DFT-HSE06 run on monoclinic TiTaO4 in P2/c, (0 0 1) facet, 10.0 Å film finished: CBM depth below vacuum = 3.27 eV
DFT-HSE06 run on monoclinic Sr3Ga3Al2 in P21/m, neutral missing Al atom, 32-atom cell finished: D(E) averaged from about 0.4 eV below to about 0.4 eV above EF = 0.355 states/eV per atom
DFT-PBEsol run on Ga3NPAs in P3m1, S substituting for As (site 1 of 2), 1 in 8 (remark: doubtful: the moment doesn't fit the electron count, so bands are partly filled on this k-mesh) finished: total spin moment ms of the cell = 0.554 μ_B, maximum atom-resolved spin moment = 0.034 μ_B
r2SCAN+rVV10 run on orthorhombic CoSeBr in Pmmn, neutral missing Se atom, 24-atom cell finished: D(E) averaged from about 0.4 eV below to about 0.4 eV above EF = 0.328 states/eV per atom, spin polarisation in the vicinity of the Fermi level = -1.11 %, total spin moment ms of the cell = 6.025 μ_B, maximum atom-resolved spin moment = 2.149 μ_B
DFT-r2SCAN run on La2MnReIn10 in I4/mmm finished: net magnetic moment μ = 0.22 Bohr magnetons per atom
r2SCAN+D4+SOC run on rhombohedral Rb2K2BeAs2 in R-3m (remark: doubtful: it includes the strain energy of another functional's geometry) finished: E_f = -0.53 eV atom⁻¹
DFT-r2SCAN run on IrCo8Ni3 in P3m1, Mn substituting for Ni (site 3 of 3), 11.1% Mn finished: D(E) averaged from about 0.4 eV below to about 0.4 eV above EF = 0.819 states/eV per atom, spin polarisation in the vicinity of the Fermi level = -59.61 %, total spin moment ms of the cell = 54.27 μ_B, maximum atom-resolved spin moment = 3.562 μ_B
r2SCAN+D3(BJ) run on orthorhombic ordered HfS0.5Se1.5 in Pmn21, two-dimensional (2D) nanosheet, 3 layers (remark: doubtful) finished: CBM depth below vacuum = 5.00 eV
PBEsol+SOC run on Mg15Mn in P-6m2 finished: D(E) averaged from about 0.4 eV below to about 0.4 eV above EF = 0.452 states/eV per atom, maximum atom-resolved spin moment = 3.684 μ_B, magnitude of the largest atomic orbital magnetic moment = 0.025 μ_B
BEEF-vdW run on tetragonal CuGeP2 in I-42d finished: D(E) averaged from about 0.2 eV below to about 0.2 eV above EF = 0.511 states/eV per atom
DFT (LDA) run on tetragonal W2RuPt in I4/mmm, (1 0 0) facet, 3.9 Å film finished: D(E) averaged from about 0.2 eV below to about 0.2 eV above EF = 0.814 states/eV per atom
DFT-PBEsol run on HgZn5S4Se2 in P3m1, P substituting for S (site 1 of 4), 1 in 16 finished: calculated largest gap near EF = 0.896 eV, calculated energy gap between occupied and unoccupied states = 0.000 eV
DFT-r2SCAN run on tetragonal CrRh6Sn in P4/mmm, Ga at the Sn position, 1 in 4 finished: D(E) averaged from about 0.4 eV below to about 0.4 eV above EF = 0.877 states/eV per atom, spin polarisation in the vicinity of the Fermi level = 19.56 %, total spin moment ms of the cell = 4.071 μ_B, maximum atom-resolved spin moment = 2.350 μ_B
HISS run on hexagonal ZrAuIn in P63mc, (11-20) facet, 6.9 Å film finished: calculated band-gap energy = 0.00 eV
DFT-r2SCAN run on monoclinic Ag2Al2S3Te in C2, As at the S position (site 1 of 2), 1 in 12 finished: lattice parameter a = 12.29 Å, unit cell dimension b = 5.741 Å, c lattice constant = 5.999 Å, average distance from the impurity site to the 4 nearest atoms = 2.475 Å, per-atom volume change ΔV/V0 = 0.863 %
DFT-r2SCAN run on orthorhombic TaMoWReSe8 in Pmm2 (remark: doubtful: it includes the strain energy of another functional's geometry) finished: mixing energy relative to TaMo2ReSe8 and TaW2ReSe8 in the Pmm2 structure = 0.925 meV/atom
r2SCAN+D3(BJ)-ATM+SOC run on orthorhombic Hf2TiMoN2 in Amm2, (0 1 0) facet, 3.7 Å film finished: D(E) averaged from about 0.2 eV below to about 0.2 eV above EF = 0.935 states/eV per atom
DFT-r2SCAN run on rhombohedral Ti2Fe3Sb2 in R3m, (11-20) facet, 8.3 Å film finished: average nearest-neighbor distance ⟨dNN⟩ = 2.443 Å, distance between the top and bottom atomic planes of the slab = 6.720 Å, minimum atomic pair distance r_min = 2.256 Å
DFT-r2SCAN run on monoclinic Y4HfZrC6 in C2/m finished: E_f = -0.47 eV atom⁻¹
optB86b-vdW run on monoclinic K2AgAuS2 in C2/m, (1 0 0) facet, 12.1 Å film finished: CBM depth below vacuum = 2.17 eV
DFT-HSE06 run on MgScNi in P4/mmm, neutral Sc vacancy, 24-atom cell, from the pure elements (remark: doubtful: it includes the strain energy of another functional's geometry) finished: energy of formation = 2.38 eV
SCAN+rVV10 run on MnMo5Ru2C4N4 in Cm, middle pair finished: D(E) averaged from about 0.4 eV below to about 0.4 eV above EF = 0.478 states/eV per atom
DFT-r2SCAN run on Ta3Nb2N5 in P-6m2, neutral Nb vacancy, 40-atom cell, from the pure elements finished: energy of formation = 3.96 eV
DFT-HSE06 run on orthorhombic AgSn2Bi in Cmcm, (0 0 1) facet, 8.5 Å film (remark: doubtful: it includes the strain energy of another functional's geometry) finished: surface energy per unit area = 0.47 J m-2